Simulation summary

r2SCAN predicts that Ti2Ni3Si (P63/mmc) has an elastic constant C11 of 358 GPa, an elastic constant C12 of 101 GPa, an elastic constant C13 of 123 GPa, an elastic constant C33 of 371 GPa and an elastic constant C44 of 87.7 GPa.
r2SCAN gives Ag2CuAl (P4mm) an elastic constant C11 of 148 GPa, an elastic constant C12 of 101 GPa, an elastic constant C13 of 109 GPa, an elastic constant C33 of 126 GPa, an elastic constant C44 of 68.7 GPa and an elastic constant C66 of 64.8 GPa.
r2SCAN predicts that La2MgNi3As4 (P-4m2) has an elastic constant C11 of 162 GPa, an elastic constant C12 of 68.8 GPa, an elastic constant C13 of 73.9 GPa, an elastic constant C33 of 149 GPa, an elastic constant C44 of 60.3 GPa and an elastic constant C66 of 41.1 GPa.
r2SCAN predicts that SrCaPdPt (Amm2) has an elastic constant C11 of 83.8 GPa, an elastic constant C12 of 37.3 GPa, an elastic constant C13 of 48.4 GPa, an elastic constant C22 of 72.0 GPa, an elastic constant C23 of 34.3 GPa and an elastic constant C33 of 87.2 GPa.